DFT results

* LiBa4AsSe3 (#156): DFT (r2SCAN) first-stage gravimetric selenium release capacity 27.3 %
* CuScSe2 (P3m1): DFT (r2SCAN) first-stage gravimetric selenium release capacity 14.8 %
* KCuSe (P63/mmc): DFT (r2SCAN) first-stage gravimetric selenium release capacity 14.5 %
* CsScSe2 (#15): r2SCAN+rVV10 first-stage gravimetric selenium release capacity 7.8 %
* barium zirconium selenide (#62): r2SCAN+rVV10 first-stage gravimetric selenium release capacity 12.7 %
* Rb7Ca2Y7Se16 (#160): r2SCAN+rVV10 first-stage gravimetric selenium release capacity 43.1 %
* K2CuNbSe4 (#70), species: Se, start: crystal: DFT (r2SCAN) first-stage gravimetric selenium release capacity 11.5 %
* TlY3Se5 (#11): r2SCAN+rVV10 first-stage gravimetric selenium release capacity 4.6 %
* Tl2ScInSe4 (#10): r2SCAN+rVV10 first-stage gravimetric selenium release capacity 17.9 %
* K2Cu2TiSe4 (P222): DFT (r2SCAN) first-stage gravimetric selenium release capacity 17.7 %
* ScInSe2 (#166): r2SCAN+rVV10 first-stage gravimetric selenium release capacity 12.4 %
* Tl2Cu2SnSe4 (#42): r2SCAN+rVV10 first-stage gravimetric selenium release capacity 12.2 %
* BiAlSe3 (#40): r2SCAN+rVV10 first-stage gravimetric selenium release capacity 4.2 %
* RbScSe2 (#15): r2SCAN+rVV10 first-stage gravimetric selenium release capacity 13.7 %
* CaGe3Se4 (Pm): DFT (r2SCAN) first-stage gravimetric selenium release capacity 41.3 %
* ordered K0.5Li0.5ScSe2 (#166): r2SCAN+rVV10 first-stage gravimetric selenium release capacity 7.0 %